Simulation summary

When zinc-blende gallium(III) nitride in F-43m (+1.5% (001) biaxial strain, out-of-plane dimension fixed) is calculated with PBE+D3(BJ) (remark: doubtful: it includes the strain energy of another functional's geometry), the strain energy per atom is 12.75 meV atom⁻¹.

When RuCoNi2Al4 in R-3m (-0.8% isotropic strain within the (0001) plane) is calculated with PET-OMat-S (machine-learned potential), the strain energy per atom is 1.827 meV atom⁻¹ and the average in-plane stress (tensile positive) is -2.993 GPa.